{"compound": "PaNpO4", "space_group": "#166", "method": "HSE", "calculated direct band gap [eV]": 1.36}
{"compound": "CaP4O11", "space_group": "#64", "system": "native calcium interstitial, in the growth that favours it most", "method": "r2SCAN with HSE06 band edges", "remark": "further charges may be stable", "formation energy E_f of the defect with charge +1 for a Fermi level at the top of the valence band [eV]": -0.48}
{"compound": "V4CrFe", "space_group": "P4/mmm", "method": "r²SCAN", "C12 [GPa]": 59.7, "C44 [GPa]": 58.8}
{"compound": "AlN (0001)–MnSi interface", "method": "r²SCAN", "interface energy [J/m2]": 2.25}
{"compound": "HfIrPt2", "space_group": "#123", "method": "r²SCAN", "zz component of the Hf electric-field-gradient tensor in its principal axis system [×10²¹ V/m²]": 3.63, "magnitude of e²qQ/h at the Hf site [MHz]": 296, "highest nuclear quadrupole resonance frequency of hafnium [MHz]": 63.4, "zz component of the Ir electric-field-gradient tensor in its principal axis system [×10²¹ V/m²]": -5.26, "electric field gradient asymmetry η at the iridium nucleus": 0.00}
{"compound": "Sc6OsZn5", "space_group": "#65", "system": "osmium-189 Mössbauer spectra", "method": "r²SCAN", "Mössbauer quadrupole coupling of osmium [mm/s]": 1.72, "zz component of the Os electric-field-gradient tensor in its principal axis system [×10²¹ V/m²]": 2.41, "electric field gradient asymmetry η at the osmium nucleus": 0.01}
{"compound": "K2PbP4O12", "space_group": "#82", "method": "r²SCAN", "root-mean-square displacement of K along one axis at 0 K [angstrom]": 0.067, "root-mean-square displacement of Pb along one axis at 0 K [angstrom]": 0.036, "root-mean-square displacement of P along one axis at 0 K [angstrom]": 0.045, "root-mean-square displacement of O along one axis at 0 K [angstrom]": 0.064}
{"compound": "Y6AuBi2", "space_group": "P-62m", "system": "197Au Mössbauer spectrum", "method": "r2SCAN+rVV10", "quadrupole splitting ΔE_Q of Au [mm/s]": 1.48, "zz component of the Au electric-field-gradient tensor in its principal axis system [×10²¹ V/m²]": 13.9, "electric field gradient asymmetry η at the gold nucleus": 0.00}
{"compound": "Na2Pt(OH)6", "space_group": "#147", "system": "at 300 K", "method": "r2SCAN+rVV10", "κ_L,c [W/mK]": 3.5}
{"compound": "La2NiCu3Ga4", "space_group": "P-4m2", "method": "r²SCAN", "universal anisotropy factor A_U": 1.8}
{"compound": "Cr6Rh5Ir", "space_group": "Immm", "system": "193Ir Mössbauer spectrum", "method": "r²SCAN", "quadrupole splitting ΔE_Q of Ir [mm/s]": 0.91, "zz component of the Ir electric-field-gradient tensor in its principal axis system [×10²¹ V/m²]": 5.93, "electric field gradient asymmetry η at the iridium nucleus": 0.01}
{"compound": "amorphous TiO2", "system": "Cr on Ti's site", "method": "HSE", "remark": "this method failed its lab check; a learned potential made the glass", "site-to-site spread (1σ) of the (+2/0) transition level above the valence band maximum [eV]": 0.14, "site-to-site spread (1σ) of the (+2/-1) transition level above the valence band maximum [eV]": 0.08}
{"compound": "ZnGaSnSb3", "space_group": "#44", "system": "p-type carriers", "method": "r2SCAN + spin-orbit coupling", "remark": "The undoped crystal's own electrons and holes change the coefficient by 10 μV/K or more up to 10¹⁹ per cm³ at 300 K, up to 10²⁰ at 600 K and up to 10²⁰ at 900 K, and the second set's often at heavier doping and lower temperature too. Those values, of which some even have their sign reversed, hang on the gap, and on giving electrons and holes the same relaxation time. r2SCAN can close a real gap", "highest power factor normalised by the relaxation time at 900 K with a Seebeck coefficient of magnitude no less than 100 microvolts per K [×10¹⁰ W/(m K² s)]": 34}
{"compound": "Na3MoO3F3", "space_group": "#146", "method": "r²SCAN", "root-mean-square displacement of Na along one axis at 298 K [angstrom]": 0.118, "root-mean-square displacement of Mo along one axis at 298 K [angstrom]": 0.085, "root-mean-square displacement of O along one axis at 298 K [angstrom]": 0.116, "root-mean-square displacement of F along one axis at 298 K [angstrom]": 0.115}
{"compound": "Zr4Pd3Pt", "space_group": "Pm", "method": "r²SCAN", "zz component of the Pt electric-field-gradient tensor in its principal axis system [×10²¹ V/m²]": 23.0, "electric field gradient asymmetry η at the platinum nucleus": 0.05}
{"compound": "Ba2Zn3In4Al", "space_group": "#115", "method": "r²SCAN", "universal anisotropy factor A_U": 0.33}
{"compound": "NiInGaF6", "space_group": "#149", "method": "r2SCAN+U", "root-mean-square displacement of Ni along one axis at 0 K [angstrom]": 0.045, "root-mean-square displacement of In along one axis at 0 K [angstrom]": 0.056, "root-mean-square displacement of Ga along one axis at 0 K [angstrom]": 0.042, "root-mean-square displacement of F along one axis at 0 K [angstrom]": 0.066}
{"compound": "YCrIrO6", "space_group": "P-31c", "system": "193Ir Mössbauer spectrum", "method": "r²SCAN", "quadrupole splitting ΔE_Q of Ir [mm/s]": 0.93, "zz component of the Ir electric-field-gradient tensor in its principal axis system [×10²¹ V/m²]": 6.04, "electric field gradient asymmetry η at the iridium nucleus": 0.00}
{"compound": "rhombohedral LaAlO3", "space_group": "R-3c", "system": "Hf on Al's site next to Sr on La's site", "method": "HSE", "ε(2+/1+) − E_v [eV]": 0.03, "E_c − ε(2+/1+) [eV]": 5.43, "ε(1+/0) − E_v [eV]": 0.10, "E_c − ε(1+/0) [eV]": 5.37}
{"compound": "double perovskite La2MgGeO6", "system": "germanium-site aluminum, in the growth that favours it most", "method": "r2SCAN with HSE06 band edges", "formation energy E_f of the defect with charge 0 for a Fermi level at the top of the valence band [eV]": 1.31, "formation energy E_f of the defect with charge -1 for a Fermi level at the top of the valence band [eV]": 2.20}
{"compound": "Cr4GeSe8", "space_group": "#166", "method": "r2SCAN + spin-orbit coupling", "m_orb(Ge) for M ∥ c [Bohr magnetons]": 0.000, "Ge orbital moment for magnetization along the a axis [Bohr magnetons]": 0.003}
{"compound": "Ca2SnO4", "space_group": "#74", "system": "native calcium interstitial", "method": "r2SCAN with HSE06 band edges", "remark": "further charges may be stable", "no. of unpaired e⁻ (charge +2)": 0.00, "no. of unpaired e⁻ (charge +1)": 1}
{"compound": "CoSi (110)/BiAlO3 (11-20) interface", "method": "r2SCAN+rVV10 with HSE06 band edges", "remark": "this method failed a lab check: a barrier's change between two metals on one substrate", "n-type Schottky barrier [eV]": 0.71}
{"compound": "Sr2(CN2)F2", "space_group": "#164", "system": "at 300 K", "method": "r²SCAN", "a-axis lattice thermal conductivity [W/mK]": 8.7, "κ_ph ∥ b [W/mK]": 8.7, "κ_L,c [W/mK]": 3.9}